DFT results

With HSEsol, we obtain for the (11-20) surface of La2SbSe (R-3m) (8.9 Å film) a computed E_gap of 0.00 eV.

Calculations on the (100) facet of yttrium indium selenide YInSe3 (P21/m) (t_film = 13.9 Å) with HSE06 yield a computed E_gap of 2.59 eV.